At the r2SCAN level, smithsonite (ZnCO3) (R-3c) shows a centroid of the Zn-projected phonon DOS of 166 1/cm, a centroid of the C-projected phonon DOS of 1019 1/cm and a centroid of the O-projected phonon DOS of 540 1/cm.

According to r2SCAN, CoNi4 (No. 166) has a centroid of the Co-projected phonon DOS of 201 1/cm and a centroid of the Ni-projected phonon DOS of 208 1/cm.

At the r2SCAN level, NaMgH3 (sodium magnesium hydride) (No. 62) shows a centroid of the Na-projected phonon DOS of 147 1/cm, a centroid of the Mg-projected phonon DOS of 250 1/cm and a centroid of the H-projected phonon DOS of 906 1/cm.

At the r2SCAN level, Ca2H3Br (No. 164) shows a centroid of the Ca-projected phonon DOS of 171 1/cm, a centroid of the H-projected phonon DOS of 873 1/cm and a centroid of the Br-projected phonon DOS of 98 1/cm.

According to r2SCAN, LaCuO2 (No. 194) has a centroid of the La-projected phonon DOS of 129 1/cm, a centroid of the Cu-projected phonon DOS of 163 1/cm and a centroid of the O-projected phonon DOS of 391 1/cm.

At the r2SCAN+rVV10 level, BaAu2GeSe2S2 (No. 5) shows a centroid of the Ba-projected phonon DOS of 68 1/cm, a centroid of the Au-projected phonon DOS of 75 1/cm, a centroid of the Ge-projected phonon DOS of 203 1/cm, a centroid of the Se-projected phonon DOS of 150 1/cm and a centroid of the S-projected phonon DOS of 249 1/cm.

According to r2SCAN+rVV10, BaAg2SiSe2S2 (No. 5) has a centroid of the Ag-projected phonon DOS of 70 1/cm, a centroid of the Ba-projected phonon DOS of 81 1/cm, a centroid of the Si-projected phonon DOS of 376 1/cm, a centroid of the Se-projected phonon DOS of 142 1/cm and a centroid of the S-projected phonon DOS of 237 1/cm.

At the r2SCAN level, Ba6Fe8S15 (I4/m) shows a centroid of the Ba-projected phonon DOS of 77 1/cm, a centroid of the Fe-projected phonon DOS of 185 1/cm and a centroid of the S-projected phonon DOS of 220 1/cm.